Computed values

We ran DFT (r2SCAN) on rhombohedral lithium magnesium tin chloride Li2MgSnCl6 [R3, No. 146] and found that its avg. Bader charge (Li) is 0.92 e, its avg. Bader charge (Mg) is 1.75 e, its avg. Bader charge (Sn) is 1.37 e and its avg. Bader charge (Cl) is -0.82 e.
When hexagonal titanium chromium boride TiCrB4 [P6/mmm, No. 191] is calculated with DFT (r2SCAN), the avg. Bader charge (Ti) is 1.54 e, the avg. Bader charge (Cr) is 1.12 e and the avg. Bader charge (B) is -0.67 e.
When NaUNpS4 [Imma] is calculated with r²SCAN+rVV10, the avg. Bader charge (Na) is 0.87 e, the avg. Bader charge (U) is 2.12 e, the avg. Bader charge (Np) is 1.92 e and the avg. Bader charge (S) is -1.23 e.
We ran DFT (r2SCAN) on orthorhombic Nb14WPt intermetallic [Cmmm, No. 65] and found that its avg. Bader charge (Nb) is 0.19 e, its avg. Bader charge (W) is -0.80 e and its avg. Bader charge (Pt) is -1.80 e.